Simulation summary

1. Ge2B2As4O13 (Pba2): HSE εs 4
2. aluminum antimonide (AlSb), temperature: 300, bands: hse06, carriers: electrons, doping: 19: r2SCAN's bands fitted to HSE06's (with spin-orbit coupling) input bandgap (HSE06+SOC) 1.54 eV
3. MgNa3As (P4/nmm): r²SCAN magnetic moment 0.0 μB per atom
4. Bi6CaS4 (R-3m): r²SCAN bulk elastic modulus 27 GPa